DFT results

| crystal | space group | system | method | remark | D(E) averaged from about 0.2 eV below to about 0.2 eV above E_F [states/eV per atom] |
|---|---|---|---|---|---|
| MgRh2Zn2 | - | (100) film, about 14 Å thick (on the ordered crystal's own axes), with Cd for the outermost Zn | HSE12s | - | 0.288 |
| Zr3Zn2O | P4132 | (001) surface, 7.2 Å film | LDA | - | 0.825 |
| Sr₂AgGe₂ | #12 | (010)-oriented surface, 9.3 Å film | PBEsol | - | 0.535 |
| Pd₂Ag₇ | #162 | (0001)-oriented surface, 6.9 Å film | r²SCAN | doubtful | 0.442 |